Computed values

At the EAM (force field) level, Co3 Ni4 Pt1 (P4/mmm, tetragonal) shows a frequency of the lowest Γ-point optical mode (negative values denote imaginary frequencies) of 63.40 cm⁻¹.
According to PBEsol, Gd2Zn2In (P4/mbm) has a frequency of the lowest Γ-point optical mode (negative values denote imaginary frequencies) of 58.90 cm⁻¹.
At the MACE-MPA-0 (machine-learned potential) level, Au1 Hg1 Y4 (P4/mmm, tetragonal) shows a frequency of the lowest Γ-point optical mode (negative values denote imaginary frequencies) of 40.79 cm⁻¹.
At the PET-OMat-S (machine-learned potential) level, MgHgZn2S3Se (Cm) shows a frequency of the lowest Γ-point optical mode (negative values denote imaginary frequencies) of 33.88 cm⁻¹.
At the LDA level, ordered Ba0.5Sr0.5CuSF (P4mm, tetragonal) shows a frequency of the lowest Γ-point optical mode (negative values denote imaginary frequencies) of 80.57 cm⁻¹.
At the PET-OMat-S (machine-learned potential) level, Fe1 Se1 Te1 (P2/m, monoclinic) shows a frequency of the lowest Γ-point optical mode (negative values denote imaginary frequencies) of 122.7 cm⁻¹.
According to PET-OMat-S (machine-learned potential), B1 Mg2 N3 Zn1 (P63/mmc, hexagonal) has a frequency of the lowest Γ-point optical mode (negative values denote imaginary frequencies) of 42.43 cm⁻¹.
At the PET-OMAD-S (machine-learned potential) level, Ga1 Sc6 Si1 (P-6m2, hexagonal) shows a frequency of the lowest Γ-point optical mode (negative values denote imaginary frequencies) of 91.75 cm⁻¹.
At the SevenNet-0 (machine-learned potential) level, Li2 Ni5 Sn1 (I4/mmm, tetragonal) (remark: doubtful: it relaxed to a cell whose proportions differ from the given one's by over 8%) shows a frequency of the lowest Γ-point optical mode (negative values denote imaginary frequencies) of 118.1 cm⁻¹.
At the MACE-MPA-0 (machine-learned potential) level, Ca3 La1 Se4 (Cmmm, orthorhombic) shows a frequency of the lowest Γ-point optical mode (negative values denote imaginary frequencies) of 73.64 cm⁻¹.
According to SevenNet-l3i5 (machine-learned potential), Er2CuO4 (I4/mmm) has a frequency of the lowest Γ-point optical mode (negative values denote imaginary frequencies) of 82.35 cm⁻¹.
According to r²SCAN, Ta4RhSi (I422) has a frequency of the lowest Γ-point optical mode (negative values denote imaginary frequencies) of 92.77 cm⁻¹.
According to HSE06, Au1 Ba2 Ni1 Sb2 (P-6m2, hexagonal) has a frequency of the lowest Γ-point optical mode (negative values denote imaginary frequencies) of 42.78 cm⁻¹.
At the r²SCAN+D3(BJ) level, C22H12N2O2S (P-1, triclinic) (at 2 gigapascals) shows a frequency of the lowest Γ-point optical mode (negative values denote imaginary frequencies) of 48.18 cm⁻¹.
According to PET-OMat-S (machine-learned potential), ZnIn2GeAs4 (I-42m) has a frequency of the lowest Γ-point optical mode (negative values denote imaginary frequencies) of 59.18 cm⁻¹.
According to rigid-ion Morse (force field), Ba6 O8 Sn1 (Fm-3m, cubic) has a frequency of the lowest Γ-point optical mode (negative values denote imaginary frequencies) of 55.55 cm⁻¹.
At the GFN1-xTB (tight binding) level, ordered Ge1.5Si0.5C (Cm, monoclinic) shows a frequency of the lowest Γ-point optical mode (negative values denote imaginary frequencies) of 77.56 cm⁻¹.
At the PET-OMat-S (machine-learned potential) level, Mo3 Nb1 (Cmcm, orthorhombic) shows a frequency of the lowest Γ-point optical mode (negative values denote imaginary frequencies) of 156.8 cm⁻¹.
At the PBEsol level, Se1 Sn3 Te2 (I4/mmm, tetragonal) (lattice fixed to that of Pb3SeTe2) shows a frequency of the lowest Γ-point optical mode (negative values denote imaginary frequencies) of -71.25 cm⁻¹.
According to PBEsol, P2 Sc1 Ta1 (P4/mmm, tetragonal) has a frequency of the lowest Γ-point optical mode (negative values denote imaginary frequencies) of 102.1 cm⁻¹.
According to PBEsol, Mo1 Ru2 Ti3 (P4/mmm, tetragonal) has a frequency of the lowest Γ-point optical mode (negative values denote imaginary frequencies) of 106.8 cm⁻¹.
At the r²SCAN level, Pt2Si (diplatinum silicide) (Fm-3m, cubic) shows a frequency of the lowest Γ-point optical mode (negative values denote imaginary frequencies) of 162.3 cm⁻¹.
At the rVV10 level, C2H4N2S2 (P21/c, monoclinic) (at 4 gigapascals) shows a frequency of the lowest Γ-point optical mode (negative values denote imaginary frequencies) of 87.11 cm⁻¹.
According to PET-OMat-S (machine-learned potential), Ca3 Hf2 S7 (I4/mmm, tetragonal) has a frequency of the lowest Γ-point optical mode (negative values denote imaginary frequencies) of -128.7 cm⁻¹.